DFT results

r2SCAN meta-GGA predicts that the (100) surface of tetragonal Sc₅Hf₂Ta₃Os₁₀ in No. 139 has a vacuum work function of 4.45 eV.
r²SCAN+rVV10 predicts that the (0001) surface of hexagonal Pr₂Os₂I in No. 194 has a vacuum work function of 3.61 eV.
r2SCAN meta-GGA gives the (105) surface of tetragonal LaCuSb₂ in No. 139 a vacuum work function of 4.11 eV.
r2SCAN meta-GGA gives the (110) surface of cubic TaAu₁₂ in No. 204 a vacuum work function of 4.89 eV.
r2SCAN meta-GGA predicts that the (101̄2) surface of hexagonal Zr₂Ga in No. 194 has a vacuum work function of 3.79 eV.
r2SCAN meta-GGA predicts that the (111) surface of Co3B in Pnma has a vacuum work function of 4.53 eV.
r2SCAN meta-GGA predicts that the (010) surface of orthorhombic La₂Tl₅Sn₃ in No. 65 has a vacuum work function of 3.86 eV.
r2SCAN meta-GGA predicts that the (403̄) surface of monoclinic Fe₂Pd₇ in No. 12 has a vacuum work function of 4.73 eV.
r2SCAN meta-GGA predicts that the (221) surface of Zr2Ag2Al in P4/mbm has a vacuum work function of 3.94 eV.
r2SCAN meta-GGA predicts that the (100) surface of ScAg3Hg2 in C2/m has a vacuum work function of 4.27 eV.
r2SCAN meta-GGA gives the (100) surface of monoclinic MnFeSi₂ in No. 4 a vacuum work function of 4.51 eV.
r2SCAN meta-GGA gives the (01-13) surface of NaCa4Ag2Te6 in P-3m1 a vacuum work function of 4.97 eV.